According to rSCAN, Li2SnSi (space group P63/mmc) (at 2 GPa) has a density of states within about 0.2 eV of the Fermi energy of 0.360 states/eV per atom.